Calculations on Ge3Sn3Pb2 (space group C2) with SevenNet-l3i5 (machine-learned potential) (remark: doubtful: the cell and its end members may not have kept one structure) yield a mixing energy relative to Ge₃Sn₅ and Ge₃Pb₅ in the Fmm2 structure of 21.05 meV/atom.